Simulation summary

orthorhombic HfTiNb<sub>2</sub>N<sub>4</sub> (hafnium titanium niobium nitride) [Pmm2] was studied in r2SCAN, where its density of states within about 0.4 eV of the Fermi level equals 0.392 states/eV per atom.